First-principles data

r2SCAN+rVV10 run on initially bare amorphous InGaZnO4 slab with 6.0 O/nm² removed and 2 F added in place of each, cell area 1.16 nm² (remark: from a provisional projection; one patch of a glass that a learned potential made) finished: mean ICOHP of the intact back bonds to O before the modification (surface In bonded to 1 F of the added atoms) = -4.28 eV, mean ICOHP of the intact back bonds to O after the modification (surface In bonded to 1 F of the added atoms) = -4.43 eV
r2SCAN-D4//ωB97X-D3(BJ) run on the gas-phase dissociative electron attachment e⁻ + SnH(OH)3 → SnH(OH)2⁻ + OH (remark: not checked against measurements) finished: thermochemical threshold energy at 0 K = 1.46 eV
scalar-relativistic ωB97M-V run on isolated neutral F–Ru atom pair, vs. E_cm, classical scattering on the repulsive part of V(r), lowest state found (remark: not checked against measurements) finished: momentum-transfer cross section (at 100 eV) = 2.71 Å², momentum-transfer cross section (at 300 eV) = 1.64 Å², momentum-transfer cross section (at 1000 eV) = 0.860 Å², momentum-transfer cross section (at 3000 eV) = 0.399 Å²
harmonic transition-state theory on optB88-vdW//rev-vdW-DF2 run on reaction C2H2* → 2 CH* on Al-terminated γ-TiAl(110) (remark: the same calculation in rev-vdW-DF2 missed its lab check on barriers) finished: log10 of the forward rate constant in s⁻¹ (200 °C) = 10.8, log10 of the forward rate constant in s⁻¹ (300 °C) = 11.2, log10 of the forward rate constant in s⁻¹ (400 °C) = 11.6, log10 of the backward rate constant in s⁻¹ (300 °C, per site at unit coverages) = 5.7, log10 of the reaction probability per collision from the gas (300 °C) = 0.0
r2SCAN+rVV10 run on B1 MgO with 8 substitutional Be on the Mg sublattice per 16-formula-unit supercell, relaxed to zero stress, lowest-energy configuration sampled, SG P1 (remark: not checked against measurements; the rock-salt cell is probably only metastable; the rock-salt cell is far from its ideal form) finished: effective coordination number of Mg = 5.2, largest displacement of Mg from its ideal site = 0.72 Å, largest displacement of O from its ideal site = 0.92 Å
r2SCAN+rVV10 run on wz-AlN with a cation-site B concentration of 8.33%, (0001) film, +3% biaxial strain, one Al44B4N48 SQS, lowest-barrier unconstrained switching path found, 48 f.u. (remark: not checked against measurements) finished: switching barrier = 75.4 meV per formula unit
CCSD(T)//ωB97X-D3(BJ) run on NiCl2 + SiH4 → Ni(SiH3)Cl + HCl (silylation, gas phase) (remark: not checked against measurements; a large T1 diagnostic) finished: reaction enthalpy at 298 K = 134.1 kJ/mol
r2SCAN+rVV10 run on an 8-layer stack of WSe2 in AbA BcB CaC AbA BcB CaC AbA BcB stacking, sites lettered from the bottom, anions in capitals finished: lattice constant (fixed at the lone layer's) = 3.303 Å, electrostatic potential step (vacuum above minus below) = -340.4 mV, out-of-plane 2D polarization (positive upward) = -3.014 pC/m
transition-state theory on rev-vdW-DF2 with r2SCAN+rVV10's prefactor run on a single Ga adatom on bare Si(100), with buckled dimers (p(2×2)) (remark: the same calculation in r2SCAN+rVV10 missed its lab check on barriers; a lower route may have been missed) finished: rate per path of hopping in the easiest direction (25 °C) = 620000 s⁻¹, rate per path of hopping in the easiest direction (100 °C) = 1.5e+07 s⁻¹, rate per path of hopping in the easiest direction (250 °C) = 5.4e+08 s⁻¹, rate per path of hopping in the easiest direction (400 °C) = 4e+09 s⁻¹
DLPNO-CCSD(T)/CBS//B3LYP-D4 plus ωB97M-V/SMD solvation run on the aqueous cleavage of the Si-Ge bond of Si(GeH3)(OH)2-GeH3 (a cluster model of SiGe) by HF2⁻, 3 further explicit waters, etchant at 1 mol/L, associative path (remark: this method missed its lab check; the change with temperature is unreliable; ωB97M-V's barriers for Ge and SiGe are far above those from measured etch rates) finished: log10 of the Eyring rate per bond in s⁻¹ (80 °C, 1 mol/L of etchant) = 2.4
ωB97X-D3(BJ) run on gas-phase reaction HCl + cyclo[OSiH2OSiH2OSiH2OSiH2] → HOSiH2OSiH2OSiH2OSiH2Cl, second reactant: a molecular model of a siloxane ring of four Si; surface modeled: silica finished: activation entropy at 298 K and 1 bar (from separated reactants, singlet path) = -146.6 J/(mol K), zero-point contribution to the activation enthalpy (from separated reactants, singlet path) = 8.9 kJ/mol
rev-vdW-DF2 run on CH2CC/Ru(0001) (remark: this method missed its lab check) finished: formation energy (against CH4(g) and H2(g)) = 2.99 eV
transition-state theory on optB88-vdW//r2SCAN+rVV10 run on amorphous Al2O3 with 7.2 OH per nm², reaction O-[C4H12NSi]* + AlMe2(OiPr) → O-AlMe(OiPr)* + [C4H12NSi]Me (AlMe2(OiPr) = isopropoxodimethylaluminium) at a full inhibitor layer of bis(dimethylamino)dimethylsilane (bound by SiMe2(NMe2)2 + H* → SiC4H12N* + C2H7N; 1.8 per nm²), 1.11 nm² cell, gas at 10 Pa (remark: not checked against measurements; one patch of a glass that a learned potential made; the slab has a lower form; with estimated vibrations) finished: log10 of the rate constant of the reaction from the adsorbed state in s⁻¹ (250 °C) = -13.1
ωB97M-V//ωB97X-D3(BJ) run on gaseous Ge(SH)2, name: bis(sulfanyl)germanium (remark: not checked against measurements) finished: vertical ionization energy = 9.28 eV, adiabatic ionization energy = 8.96 eV, vertical electron affinity = 0.55 eV, adiabatic electron affinity = 0.90 eV, anion vertical detachment energy = 1.40 eV
r2SCAN+rVV10 run on hydroxylated α-quartz SiO2(0001) (9.7 geminal silanols/nm²), etch step (*O)2SiF(OH) + HF(g) → (*O)2SiF2 + H2O(g) (HF replacing OH), in-plane cell area of 1.44 nm² finished: zero-point correction to the activation barrier (from the adsorbed state) = -0.06 eV, zero-point correction to the transition-state energy (relative to the separated reactants) = 0.02 eV, zero-point correction to the adsorption energy before reaction = 0.08 eV, zero-point correction to the reaction energy (from the separated reactants to the separated products) = 0.00 eV
r2SCAN+rVV10 run on wurtzite-phase bulk Ga0.67Sc0.33N, ordered alloy with zigzag chains of the rarer cation, stress-free (remark: not checked against measurements) finished: spontaneous polarization normal to (0001) (counted from the layered hexagonal structure) = 114.9 μC/cm²
HSE run on bixbyite In2O3 [Ia-3], vacancy of O next to interstitial H, net spin 0 μB at charge +3 and 1 μB at charge +2 (remark: one charge is never the lowest (negative U); the pair isn't bound at some charges; from an extrapolated curve; such barriers missed their lab check, and real ones can be far lower) finished: classical capture barrier from the configuration-coordinate curves (electron capture at charge +3) = 0.00 eV, Marcus capture barrier (electron capture at charge +3) = 0.00 eV
r2SCAN+rVV10 run on ferroelectric Pca21 Hf0.5Zr0.5O2 with the Y_Hf–V_O pair at a head-to-tail 90° (011) domain wall, a twin that exchanges b and c, by the operation (a,c,b), cations ordered in planes that alternate along a, charge +1, defect at (0, 0, 0) and (0.25, -0.25, -0.25) of the non-polar parent's cell, 3-fold O site, one defect per 75 Å² of wall finished: shortest bond of Y (at its best place at the wall) = 2.12 Å, Bader charge of Y (at its best place at the wall) = 2.22 e, shortest bond of Y (in its preferred domain) = 2.12 Å, Bader charge of Y (in its preferred domain) = 2.22 e
RPBE//r2SCAN+rVV10 run on a-HfO2 with an areal fluorine density of 6.7×10¹⁴ cm⁻², ligand transfer F* + AlCl(CH3)2 → CH3* + AlFCl(CH3), which hands CH3 to a top Hf atom (originally bonded to 5 F and 1 O), cell area 1.19 nm² (remark: r2SCAN+rVV10 missed its lab check on barriers; one patch of a glass that a learned potential made; the barrier may be largely the molecule's release from another site; the surface is metastable, as it has a lower form) finished: activation barrier (from the adsorbed state) = 1.12 eV, transition-state energy (relative to the separated reactants) = 0.47 eV, reverse barrier (from the adsorbed products) = 0.62 eV, overall barrier (largest rise from any state to a later one, desorption included) = 1.12 eV
DLPNO-CCSD(T)/CBS//B3LYP-D4 plus ωB97M-V/SMD solvation run on SiGe cluster model SiH(GeH3)F-H undergoing Si-H oxidation by aqueous HO2⁻, 3 extra explicit H2O, [etchant] = 1 M, multistep oxidation pathway (remark: this method missed its lab check) finished: Gibbs energy of the reactant complex relative to the separated reactants (25 °C) = 22.3 kJ/mol, Gibbs energy of the intermediate relative to the separated reactants (adduct, 25 °C) = -31.6 kJ/mol, Gibbs energy of the second transition state relative to the separated reactants (H-O forms, Si-H breaks, O-O breaks and H transfer, 25 °C) = 22.0 kJ/mol, Gibbs energy of the product complex relative to the separated reactants (25 °C) = -472.9 kJ/mol
detailed balance with unit sticking on RPBE//rev-vdW-DF2 run on HN(CH3)2 adsorbed on Si-terminated TiSi(210) (axes b < c < a) (remark: the same calculation in rev-vdW-DF2 missed its lab check on binding energies) finished: log10 of the desorption rate constant in s⁻¹ (200 °C) = 11.2, log10 of the desorption rate constant in s⁻¹ (300 °C) = 12.1, log10 of the desorption rate constant in s⁻¹ (400 °C) = 12.8
harmonic transition-state theory on RPBE//rev-vdW-DF2 run on Ti(NH3)F2* → TiF2* + NH3* on N/Ti-terminated TiN(100) finished: log10 of the forward rate constant in s⁻¹ (200 °C) = 5.3, log10 of the forward rate constant in s⁻¹ (300 °C) = 6.6, log10 of the forward rate constant in s⁻¹ (400 °C) = 7.4, log10 of the backward rate constant in s⁻¹ (300 °C, per site at unit coverages) = 9.6
r2SCAN+rVV10//rev-vdW-DF2 run on H* on Ir(111) with 5.0 pre-adsorbed O* per nm², A = 1.61 nm² (remark: the same calculation in rev-vdW-DF2 missed its lab check on clean surfaces) finished: formation energy (against H2(g)) = -0.54 eV
scalar-relativistic r2SCAN run on isolated neutral Li–Cs atom pair, energetically lowest electronic state obtained finished: energy of the next electron configuration found above the lowest (1 Å apart) = 0.28 eV, energy of the next electron configuration found above the lowest (1.1 Å apart) = 0.18 eV, energy of the next electron configuration found above the lowest (1.2 Å apart) = 0.12 eV, energy of the next electron configuration found above the lowest (1.3 Å apart) = 0.09 eV, energy of the next electron configuration found above the lowest (1.4 Å apart) = 0.09 eV, energy of the next electron configuration found above the lowest (1.5 Å apart) = 0.10 eV